DFT results

Zr (space group Fm-3m), Hf substituting for Zr, 1 in 27 / PET-OMat-S (machine-learned potential) / substitution energy: 0.1 eV
cubic diamond (carbon), P_{C}, substitution level 1/32 / r2SCAN meta-GGA (remark: doubtful) / substitution energy: 6.2 eV
chalcopyrite CuBS2, Pt_{B}, substitution level 1/8 / r2SCAN meta-GGA / substitution energy: 1.9 eV
B1 Pt2 (space group P6_3/mmc), Fe_{Pt}, substitution level 1/16 / r2SCAN meta-GGA / substitution energy: 0.2 eV
Au1 Ti2 V1 (space group P4_2/mmc), Zr_{Ti}, substitution level 1/16 / DFT (PBEsol) / substitution energy: 0.4 eV
β-Li3TaO4 (space group C2/c), Co substituting for Li (site 3 of 3), 1 in 12 / HSE06 hybrid DFT / substitution energy: 2.7 eV
B1 Ru1 Ta1 (space group Pmma), Nb_{Ta} (11-fold site), substitution level 1/12 / HSE06 hybrid DFT (remark: doubtful: the cells may differ in a second way, such as a distortion that only some of them made, so their differences needn't come from the stated change) / substitution energy: -0.1 eV
Cd3PCl3 (space group Pm), N substituting for P, 1 in 4 / r2SCAN meta-GGA / substitution energy: 1.3 eV